| compound | system | method | remark | result |
|---|---|---|---|---|
| gaseous MgCl(SMe) | name: chloro(methanethiolato)magnesium | G0W0@ωB97X-D3(BJ)//ωB97X-D3(BJ) | not checked against measurements | binding energy of occupied level 8, counted from the highest, with levels of like energy grouped 24.0 eV; binding energy of occupied level 9, counted from the highest, with levels of like energy grouped 24.1 eV |
| gaseous InMe3(SMe2) | name: (dimethyl sulfide)trimethylindium | G0W0@ωB97X-D3(BJ)//ωB97X-D3(BJ) | not checked against measurements | binding energy of occupied level 8, counted from the highest, with levels of like energy grouped 16.0 eV; binding energy of occupied level 9, counted from the highest, with levels of like energy grouped 20.3 eV; binding energy of occupied level 10, counted from the highest, with levels of like energy grouped 20.8 eV; binding energy of occupied level 11, counted from the highest, with levels of like energy grouped 21.2 eV; binding energy of occupied level 12, counted from the highest, with levels of like energy grouped 22.7 eV; binding energy of occupied level 13, counted from the highest, with levels of like energy grouped 22.9 eV |
| gaseous GaCl2(NHtBu) | name: (tert-butylamido)dichlorogallium | G0W0@ωB97X-D3(BJ)//ωB97X-D3(BJ) | not checked against measurements | binding energy of occupied level 8, counted from the highest, with levels of like energy grouped 13.2 eV; binding energy of occupied level 9, counted from the highest, with levels of like energy grouped 13.5 eV; binding energy of occupied level 10, counted from the highest, with levels of like energy grouped 13.6 eV; binding energy of occupied level 11, counted from the highest, with levels of like energy grouped 14.3 eV; binding energy of occupied level 12, counted from the highest, with levels of like energy grouped 15.2 eV; binding energy of occupied level 13, counted from the highest, with levels of like energy grouped 15.6 eV |
| gaseous SbCl2(NCO) | name: dichloro(isocyanato)antimony | G0W0@ωB97X-D3(BJ)//ωB97X-D3(BJ) | not checked against measurements | binding energy of occupied level 8, counted from the highest, with levels of like energy grouped 14.1 eV; binding energy of occupied level 9, counted from the highest, with levels of like energy grouped 15.9 eV; binding energy of occupied level 10, counted from the highest, with levels of like energy grouped 16.3 eV; binding energy of occupied level 11, counted from the highest, with levels of like energy grouped 17.8 eV; binding energy of occupied level 12, counted from the highest, with levels of like energy grouped 19.9 eV; binding energy of occupied level 13, counted from the highest, with levels of like energy grouped 25.1 eV |
| gaseous Al(OAc) | name: (acetato)aluminium | G0W0@ωB97X-D3(BJ)//ωB97X-D3(BJ) | not checked against measurements | binding energy of occupied level 8, counted from the highest, with levels of like energy grouped 19.1 eV; binding energy of occupied level 9, counted from the highest, with levels of like energy grouped 24.9 eV; binding energy of occupied level 10, counted from the highest, with levels of like energy grouped 30.8 eV; binding energy of occupied level 11, counted from the highest, with levels of like energy grouped 34.1 eV |
| gaseous TeCl(OtBu) | name: (tert-butoxo)chlorotellurium | G0W0@ωB97X-D3(BJ)//ωB97X-D3(BJ) | not checked against measurements | binding energy of occupied level 8, counted from the highest, with levels of like energy grouped 13.2 eV; binding energy of occupied level 9, counted from the highest, with levels of like energy grouped 13.6 eV; binding energy of occupied level 10, counted from the highest, with levels of like energy grouped 14.4 eV; binding energy of occupied level 11, counted from the highest, with levels of like energy grouped 15.7 eV; binding energy of occupied level 12, counted from the highest, with levels of like energy grouped 16.1 eV; binding energy of occupied level 13, counted from the highest, with levels of like energy grouped 18.0 eV |
| gaseous ZnEt2(OH2) | name: aquadiethylzinc | G0W0@ωB97X-D3(BJ)//ωB97X-D3(BJ) | not checked against measurements | binding energy of occupied level 8, counted from the highest, with levels of like energy grouped 14.1 eV; binding energy of occupied level 9, counted from the highest, with levels of like energy grouped 14.1 eV; binding energy of occupied level 10, counted from the highest, with levels of like energy grouped 14.5 eV; binding energy of occupied level 11, counted from the highest, with levels of like energy grouped 14.7 eV; binding energy of occupied level 12, counted from the highest, with levels of like energy grouped 15.3 eV; binding energy of occupied level 13, counted from the highest, with levels of like energy grouped 15.6 eV |
| gaseous SbCl3(PMe3) | name: trichloro(trimethylphosphine)antimony | G0W0@ωB97X-D3(BJ)//ωB97X-D3(BJ) | not checked against measurements | binding energy of occupied level 8, counted from the highest, with levels of like energy grouped 14.8 eV; binding energy of occupied level 9, counted from the highest, with levels of like energy grouped 15.3 eV; binding energy of occupied level 10, counted from the highest, with levels of like energy grouped 16.0 eV; binding energy of occupied level 11, counted from the highest, with levels of like energy grouped 16.2 eV; binding energy of occupied level 12, counted from the highest, with levels of like energy grouped 17.4 eV; binding energy of occupied level 13, counted from the highest, with levels of like energy grouped 19.4 eV |